First-principles data

We ran rSCAN on a (0 0 1)-oriented surface of rocksalt ScP (Fm-3m, no. 225) (5.3 Å slab) (remark: doubtful: it includes the strain energy of another functional's geometry) and found that its surface energy is 0.79 J/m².
We ran r²SCAN on Zn3Si2GeN6 (C2/m) and found that its computed band gap is 2.12 eV.